First-principles data

r²SCAN gives intermetallic Ta2VRh (space group P4/mmm, tetragonal) a magnetization M of 0.07 μ_B/atom.
r²SCAN+rVV10 predicts that KUI6 (space group C2/m) has a magnetization M of 0.00 μ_B/atom.